a-SiO2 with a surface OH coverage of 4.1 per nm², HfCl4 adsorbed on a full inhibitor layer of benzoic acid (bound by PhCOOH + OH* → C7H5O2* + H2O; 3.4 per nm²), less one molecule per cell,, 1.45 nm² cell, gas at 10 Pa by transition-state theory on ωB97M-V//r2SCAN+rVV10 (remark: not checked against measurements; one patch of a glass that a learned potential made; the slab has a lower form; with estimated vibrations) -> log10 of the equilibrium fractional coverage by the intact molecule, ignoring reactions (250 °C) 0.0
amorphous HfO2 with 6.7 OH per nm², H2O adsorbed on a full inhibitor layer of CF3COOH (bound by CF3COOH + OH* → C2O2F3* + H2O; 4.2 per nm²), 1.19 nm² cell, gas at 10 Pa by transition-state theory on rev-vdW-DF2//r2SCAN+rVV10 (remark: r2SCAN+rVV10 missed its lab check on layers' densities and losses; one patch of a glass that a learned potential made) -> log10 of the equilibrium fractional coverage by the intact molecule, ignoring reactions (250 °C) -2.3